First-principles data

DFT (PBEsol) run on Cr₃Fe₄ (C2/m), (100) face, 8.3 Å slab (remark: doubtful) finished: electron work function = 3.76 eV
DFT (PBEsol) run on PbSi₇ (R3m), (112̄0) face, 3.9 Å slab finished: electron work function = 4.43 eV
DFT (PBE) run on BeFeCoSi (F4̄3m), (110) face, 3.8 Å slab (remark: doubtful) finished: electron work function = 4.41 eV
vdW-DF-C09 run on SrAg₂Si₂ (I4/mmm), (100) face, 6.6 Å slab finished: electron work function = 3.63 eV